DFT results

## CuLiMg$_{5}$NiO$_{8}$ in Immm
r2SCAN+U results
calculated minimum direct band gap: 1.24 eV

## MnO$_{3}$Sc in Cc
HSE06 results
calculated minimum direct band gap: 2.52 eV

## MgO$_{4}$Y$_{2}$ in Pnma
r²SCAN results
calculated minimum direct band gap: 3.00 eV

## Zn2MnSnO6 in P2221
r2SCAN+U+rVV10 results
calculated minimum direct band gap: 2.09 eV

## MgN$_{5}$NaTa$_{2}$Zn in Cc
HSE06 results
calculated minimum direct band gap: 3.72 eV
crystallographic density D$_{x}$: 6.57 g/cm3

## Ni$_{4}$O$_{8}$Zn in R$\bar{3}$m
HSE06 results
calculated minimum direct band gap: 1.57 eV
crystallographic density D$_{x}$: 5.19 g/cm3
signed distance to the hull of all other phases (positive above): 190 meV per atom

## Cl$_{2}$Mn$_{2}$Te in Ibam
HSE06 results
calculated minimum direct band gap: 3.54 eV

## Mn$_{2}$O$_{5}$P in C2/c
r2SCAN+U results
calculated minimum direct band gap: 0.52 eV

## Mg3Al3N5 in P21/c
HSE06 results
calculated minimum direct band gap: 3.40 eV
crystallographic density D$_{x}$: 3.03 g/cm3
signed distance to the hull of all other phases (positive above): 20 meV per atom
expt.: Mg3Al3N5 (hexagonal): density 3.05 g/cm³

## palladium(II) disulfate in I4/m
HSE06 results
calculated minimum direct band gap: 2.22 eV
calculated E$_{gap}$ with SO coupling: 2.24 eV

## AlHTe in Immm
r2SCAN+rVV10 results
calculated minimum direct band gap: 2.59 eV

## Mg3N2 in R-3m
r²SCAN results
calculated minimum direct band gap: 0.41 eV
expt.: Mg3N2 (anti-bixbyite, Ia-3): band gap 2.8 eV

## MoNb$_{2}$O$_{6}$ in Pna2$_{1}$
HSE06 results
calculated minimum direct band gap: 1.48 eV
crystallographic density D$_{x}$: 6.01 g/cm3

## NOSnY in R3m
HSE06 results
calculated minimum direct band gap: 2.65 eV
calculated E$_{gap}$ with SO coupling: 2.32 eV

## Ge$_{4}$H$_{6}$N$_{2}$S$_{9}$Zn in I2$_{1}$2$_{1}$2$_{1}$
HSE06 results
calculated minimum direct band gap: 3.71 eV
crystallographic density D$_{x}$: 1.10 g/cm3
signed distance to the hull of all other phases (positive above): 2 meV per atom

## zinc phosphate in Fdd2
HSE06 results
calculated minimum direct band gap: 5.60 eV

## Ba$_{2}$O$_{4}$PdZn in C2/c
HSE06 results
calculated minimum direct band gap: 2.86 eV

## Na4Ni5O10 in P-1
HSE06 results
calculated minimum direct band gap: 2.22 eV
crystallographic density D$_{x}$: 4.71 g/cm3
signed distance to the hull of all other phases (positive above): 24 meV per atom

## FeMn$_{2}$O$_{3}$ in Ibam
HSE06 results
calculated minimum direct band gap: 2.21 eV
crystallographic density D$_{x}$: 4.45 g/cm3
signed distance to the hull of all other phases (positive above): 42 meV per atom

## calcium scandate in Cmcm
r²SCAN results
calculated minimum direct band gap: 3.50 eV

## thorium silicate in I4$_{1}$/amd
HSE06 results
calculated minimum direct band gap: 7.00 eV

## GaLa$_{3}$O$_{6}$ in Cmc2$_{1}$
HSE06 results
calculated minimum direct band gap: 5.61 eV
calculated E$_{gap}$ with SO coupling: 5.46 eV

## As$_{3}$S$_{6}$Sc in P$\bar{1}$
r2SCAN+rVV10 results
calculated minimum direct band gap: 1.05 eV

## BiCu$_{2}$O$_{6}$P in Pnma
HSE06 results
calculated minimum direct band gap: 3.72 eV